crystal; case; theory; remark; E_seg vs. slab center (negative favors segregation) [eV per La]
free-standing Hf₀.₅Zr₀.₅O₂ slab (parent phase: monoclinic P21/c, orientation: (-111), cation layers: 6); Hf and Zr in alternate planes, bare, doped with 1 La for Hf and 1 F for O per 44 Å² cell, dopants in the outermost cation layer; PBEsol on r2SCAN+rVV10 geometries; the same calculation in r2SCAN+rVV10 missed its lab check; -2.338
unsupported (001) nanosheet comprising 6 cationic layers of orthorhombic Pca21-ZrO₂; polar axis c, 1×2 cell, with 2 × (OH⁻ added on the positive face and H⁺ added on the negative face), doped with 1 La for Zr and 1 interstitial H per 53 Å² cell, dopants in the outermost cation layer at the polarization's positive face; PBEsol on r2SCAN+rVV10 geometries; "the same calculation in r2SCAN+rVV10 missed its lab check; includes a rearrangement of a face with the dopants in the middle"; -1.265
unsupported (111) nanosheet comprising 6 cationic layers of orthorhombic Pca21-HfO₂; polar axis c, with 1 × (OH⁻ added on the positive face and H⁺ added on the negative face), doped with 1 La for Hf and 1 interstitial H per 45 Å² cell, dopants in the outermost cation layer at the polarization's negative face; r2SCAN on r2SCAN+rVV10 geometries; the same calculation in r2SCAN+rVV10 missed its lab check; -2.419